{"formula": "Pt2Ag", "sg": "P-3m1", "case": "(10-11) surface, 13.6 Å film", "xc": "EAM (force field)", "surface energy [J/m2]": 1.88}
{"formula": "Mg3MnO4", "sg": "Cmmm", "xc": "DFT-LDA", "largest spin moment on one atom [μB]": 4.707}
{"formula": "NdTlS2", "sg": "R-3m", "xc": "HISS", "net moment [μB/atom]": 0.75}
{"formula": "tetragonal Sc2YSb3(100) surface", "sg": "I4/mmm", "case": "film 6.3 angstroms in thickness", "xc": "DFT (PBEsol)", "work function [eV]": 4.14}
{"formula": "TaTi3Co12", "sg": "Immm", "xc": "EAM (force field)", "shear modulus (Hill average) [GPa]": 56.13, "Young's modulus (Hill average) [GPa]": 151.3, "highest zone-centre vibration of the computed cell [cm⁻¹]": 338.4, "energy of mixing from TiCo3 and TaCo3 in the I4/mmm structure [meV/atom]": -4.331, "Poisson's ratio (Hill average)": 0.348, "longitudinal speed of sound in a polycrystal [km/s]": 5.316}
{"formula": "rhombohedral indium(II) selenide", "case": "substitutional gold on the indium site (site 2 of 2), x_Au = 7.14%", "xc": "DD-RSH-CAM", "computed gap between filled and empty levels [eV]": 0.944}
{"formula": "γ-pentaniobium trisilicide", "case": "substitutional potassium on the niobium site (8-fold site), on 1 of 20 sublattice sites", "xc": "DFT (PBEsol)", "substitution energy [eV]": 6.21}
{"formula": "orthorhombic SnZr3N", "sg": "Cmcm", "case": "substitutional germanium on the tin site, on 1 of 6 sublattice sites", "xc": "DFT (PBEsol)", "substitution energy [eV]": -0.45}
{"formula": "monoclinic GaNi8Pt2(110) surface", "sg": "C2/m", "case": "film 10.4 angstroms in thickness", "xc": "HSE06 hybrid DFT", "computed band gap [eV]": 0.00}
{"formula": "cubic GaCu2Zr", "sg": "Fm-3m", "case": "substitutional aluminum on the gallium site, on 1 of 8 sublattice sites", "xc": "BEEF-vdW", "density of states within about 0.4 eV of the Fermi level [states/eV per atom]": 0.320}
{"formula": "monoclinic InAg2Au6(100) surface", "sg": "C2/m", "case": "film 8.7 angstroms in thickness", "xc": "DFT (PBEsol)", "work function [eV]": 4.81}
{"formula": "monoclinic Zr3Sr2O8", "sg": "C2/m", "case": "substitutional hafnium on the zirconium site (site 2 of 2), on 1 of 6 sublattice sites", "xc": "DFT (PBEsol)", "substitution energy [eV]": -0.14}
{"formula": "tetragonal Ti3ZrGe2(100) surface", "sg": "I4mm", "case": "film 7.4 angstroms in thickness", "xc": "HSE06 hybrid DFT", "work function [eV]": 3.80}
{"formula": "Ti2PS2", "sg": "R-3m", "xc": "r2SCAN meta-GGA", "density of states within about 0.2 eV of the Fermi level [states/eV per atom]": 0.467}
{"formula": "monoclinic Na3B20", "sg": "P2/m", "case": "substitutional carbon on the boron site (site 2 of 6), on 1 of 40 sublattice sites", "xc": "SevenNet-l3i5 (machine-learned potential)", "substitution energy [eV]": 0.23}
{"formula": "tetragonal Ga2Ru2Sc", "sg": "P4/mbm", "case": "neutral scandium vacancy, vs. pure elements, 30 atoms/cell", "xc": "r2SCAN meta-GGA", "remark": "doubtful: the cell's symmetry or starting geometry may have kept it from a lower structure", "defect formation energy [eV]": 0.46}
{"formula": "trigonal InPd6Y2", "sg": "P-3m1", "xc": "HSE06 hybrid DFT", "energy of formation [eV/atom]": -0.90}
{"formula": "monoclinic Pb5Mg2S5Se2", "sg": "Cm", "case": "neutral selenium vacancy (next to 6 Mg), vs. pure elements, 42 atoms/cell", "xc": "optB86b-vdW", "remark": "doubtful: it includes the strain energy of another functional's geometry", "defect formation energy [eV]": 3.15}
{"formula": "tetragonal Pd4LaP2", "sg": "P4_2/mnm", "case": "neutral nitrogen interstitial, 28-atom host supercell", "xc": "r2SCAN meta-GGA", "largest shift of a host atom [Å]": 0.318}
{"formula": "CuGaSe2", "sg": "I-42m", "xc": "HSE06 hybrid DFT", "bulk modulus [GPa]": 30, "experiment": "CuGaSe2 (chalcopyrite, I-42d): bulk modulus 71 GPa"}
{"formula": "tetragonal AlPd9Zr2", "sg": "P4/mmm", "case": "substitutional scandium on the zirconium site, on 1 of 4 sublattice sites", "xc": "r²SCAN+SOC", "remark": "doubtful: it includes the strain energy of another functional's geometry", "substitution energy [eV]": -0.04}
{"formula": "La2Pt3NiSi4", "sg": "P-4m2", "xc": "BEEF-vdW", "density of states within about 0.4 eV of the Fermi level [states/eV per atom]": 0.555}
{"formula": "orthorhombic Mo2WTi3B4", "sg": "Amm2", "case": "neutral molybdenum on the titanium site (10-fold site), vs. pure elements, 30 atoms/cell", "xc": "PET-OMat-S (machine-learned potential)", "defect formation energy [eV]": 0.16}
{"formula": "La3RhPt2In3", "sg": "P31m", "case": "Sn substituting for In, 1 in 9", "xc": "SevenNet-0 (machine-learned potential)", "substitution energy [eV]": -0.50}